DFT results

OH-terminated amorphous SiO2 (4.1 OH nm⁻²), reaction C4H12NSi* + NH3 → C4H14N2Si + H* at a full inhibitor layer of bis(dimethylamino)dimethylsilane (bound by SiMe2(NMe2)2 + H* → SiC4H12N* + C2H7N; 2.1 per nm²), lateral cell area 1.45 nm², under 10 Pa of gas by transition-state theory on rev-vdW-DF2//r2SCAN+rVV10 (remark: r2SCAN+rVV10 missed its lab check on layers' densities and losses; one patch of a glass that a learned potential made; the slab has a lower form) => Arrhenius activation energy of the reaction from the adsorbed state (250 °C) 1.06 eV, log10 of the rate constant of the reaction from the adsorbed state in s⁻¹ (250 °C) 0.8, log10 of the reverse rate constant in s⁻¹ (250 °C) 5.0, Arrhenius activation energy of desorption of the gaseous product (250 °C) 0.93 eV, log10 of the rate constant of desorption of the gaseous product in s⁻¹ (250 °C) 9.8, log10 of the reaction probability per collision (250 °C) -12.6